clean (110) surface of tungsten, full inhibitor layer of ethanol (bound by EtOH → C2H5O* + ½ H2), 1.48 nm² cell, 6.7 molecules per nm² by r2SCAN+rVV10 => mean O-W bond length to the surface 2.15 Å, mean Bader (QTAIM) charge of a molecule's largest adsorbed fragment -0.67 e, change in cell dipole moment relative to the uninhibited surface, positive with the positive end outward 1.78 e Å
amorphous WO3 with 4.1 OH per nm² (a model of tungsten's native oxide), inhibitor layer of butylphosphonic acid (bound by BuPO3H2 + OH* → PC4H10O3* + H2O), 1.46 nm² cell, 0.7 molecules per nm² by r2SCAN+rVV10 (remark: one patch of a glass that a learned potential made) => mean O-W bond length to the surface 1.95 Å, mean Bader (QTAIM) charge of a molecule's largest adsorbed fragment -0.55 e, change in cell dipole moment relative to the uninhibited surface, positive with the positive end outward 0.27 e Å